Computed values

formula	case	method	remark	result
amorphous SiO2 film surface with an areal OH density of 4.1/nm²	reaction [C6H4N3]* + HfCp(NMe2)3 → NMe2* + [C6H4N3]Hf(C5H5)(NMe2)2 (HfCp(NMe2)3 = (cyclopentadienyl)tris(dimethylamido)hafnium) at a full inhibitor layer of benzotriazole (bound by benzotriazole + OH* → C6H4N3* + H2O; 2.1 per nm²), less one molecule per cell,, 1.45 nm² cell	optB88-vdW//r2SCAN+rVV10	not checked against measurements; an unconfirmed saddle; one patch of a glass that a learned potential made; the reference layer relaxed to a lower form; the slab has a lower form	transition-state energy referenced to the reactants at infinite separation -0.41 eV; transition-state energy relative to the adsorbed state 0.85 eV
bare ruthenium(0001)	reaction Ru(tmm)(CO)3 → Ru(tmm)(CO)2* + CO* (Ru(tmm)(CO)3 = tricarbonyl(trimethylenemethane)ruthenium) at a full inhibitor layer of benzenethiol (bound by PhSH → C6H5* + S* + ½ H2; 1.9 per nm²), 1.57 nm² cell	rev-vdW-DF2//r2SCAN+rVV10	not checked against measurements; the inhibitors move aside, over an unknown barrier; the top may be a constrained point on the way into the layer	transition-state energy referenced to the reactants at infinite separation 0.77 eV; transition-state energy difference between the inhibited and uninhibited surfaces (inhibited − uninhibited, each at its best site) 4.11 eV